## amorphous InGaZnO4 of low density (4.75 g/cm³), O atom (bonded to 1 In, 1 Ga and 1 Zn; 2.90 Å from the defect) at an O vacancy (charge 0; the missing O was bonded to 1 In and 2 Ga; nearest metals Ga at 1.5 Å, In at 1.9 Å, Ga at 2.7 Å, Zn at 3.2 Å and Zn at 3.3 Å)
LAK on r2SCAN geometries results
remark: such values missed their lab check; a learned potential made the glass
nuclear quadrupole coupling constant C_Q of ¹⁷O: 4.86 MHz